| Formula | System | Theory | Remark | Result |
|---|---|---|---|---|
| hydroxylated α-Al₂O₃(0001) surface with 15.3 bridging OH groups per nm² | Cl atom (in Cl2Si; bonded to Si; accepting an H bond from O; Cl-Si 2.19 Å) of the adsorbed product of the step O-H* + O-SiCl3* → (O)2SiCl2* + HCl (earlier: SiCl4 binds at O-H and loses Cl as HCl), at a coverage of 0.73/nm² | PBEsol ΔSCF on r2SCAN+rVV10 geometries | not checked against measurements; the product may have lower forms | core-level Cl 2p3/2 binding-energy shift (relative to Cl bonded to Si in gaseous SiCl4) -3.28 eV |
| bare, unpassivated (001) surface of the monoclinic polymorph of HfO₂ | Cl atom (bonded to Ta; Cl-Ta 2.31 Å) of intact adsorbed TaCl5, at a coverage of 0.95/nm² | PBEsol ΔSCF on r2SCAN+rVV10 geometries | not checked against measurements; the surface is metastable, as it has a lower form; at best metastable, as a reacted form is lower | core-level Cl 2p3/2 binding-energy shift (relative to Cl bonded to Ta in gaseous TaCl5, a mean over 5 such atoms) -1.47 eV |
| Ru(0001), with a quarter layer of O in hcp hollows (2×2) | Cl atom (bonded to W; one of 2 alike) of intact adsorbed WCl5, coverage 0.99 per nm² | RPBE ΔSCF on r2SCAN+rVV10 geometries | not checked against measurements | core-level Cl 2p3/2 binding-energy shift (relative to Cl bonded to H in gaseous HCl, after adding the adsorbate-free surface's work function) -4.79 eV |